Computed values

When a Pca2_1 HfO₂ (011) slab in vacuum (12 cation layers) (c-axis polarization, per 37 Å² cell: 1 extra F⁻ on the positive side, 1 F in place of O on the negative side) is calculated with r2SCAN+rVV10 (remark: not checked against measurements), the surface energy (mean of both faces, relative to the crystal and free HF and H2O at 0 K) is 1.27 J/m2, the energy relative to the bulk monoclinic (P21/c) phase and free HF and H2O at 0 K is 289.9 meV per cation, the energy of the crystal that it was cut from relative to the bulk monoclinic (P21/c) phase is 44.8 meV per cation, the energy change from the bare film (per pair of charges put on the faces, taking up HF and giving off H2O, negative if favorable) is -5.253 eV, the vacuum level at the polarization's positive face minus that at its negative face is 2.26 eV and the change in ionisation energy from the bare film (from the bulk band edge, mean of both faces) is 0.98 eV.
When a free-standing (210) film of 3 cation layers cut from antipolar orthorhombic (Pbca) ZrO2 (indexed on a 10.1 × 5.3 × 5.1 Å cell, bare) is calculated with r2SCAN+rVV10 (remark: not checked against measurements; it may have no barrier to the lower form; only metastable), the surface energy (mean of both faces) is 2.05 J/m2, the energy relative to the bulk monoclinic (P21/c) phase is 1598.2 meV per cation, the energy above the lowest structure found for this film is 24 meV per cation and the magnitude of the difference between its faces' vacuum levels is 0.26 eV.
When a free-standing (010) slab of monoclinic (P21/c) Hf₀.₅Zr₀.₅O₂ with 5 cation layers (Hf and Zr ordered on alternating planes, unpassivated) is calculated with r2SCAN+rVV10 (remark: not checked against measurements; it may have no barrier to the lower form; only metastable), the surface energy (mean of both faces) is 2.05 J/m2, the energy relative to the bulk monoclinic (P21/c) phase is 680.4 meV per cation, the energy above the lowest structure found for this film is 120 meV per cation and the magnitude of the difference between its faces' vacuum levels is 0.18 eV.